DFT results

When Ca1 Cu1 O1 Se1 (Pmmm, #47) (on the lattice of CaCuOS) is calculated with DFT (PBEsol), the electronic density of states near the Fermi level (within about 0.2 eV) is 0.253 states/eV per atom and the avg. Fermi velocity vF is 6.044 10⁵ m/s.
When Al1 N8 Sc1 Y6 (C2/m, #12) (-2% uniaxial strain along [001]) is calculated with DFT (PBEsol), the longest Al–neighbour distance in the first coordination sphere is 2.251 angstrom and the mean ε_trans is 0.492 %.
When N3 P1 W1 (Amm2, #38) is calculated with MACE-MPA-0 (machine-learned potential), the E_f is -0.20 eV atom⁻¹.
We ran rigid-ion Morse (force field) on Ge1 O4 Ti1 (Cmmm, #65) (remark: without LO-TO splitting) and found that its maximum zone-center phonon frequency (no LO-TO splitting) is 929 cm-1.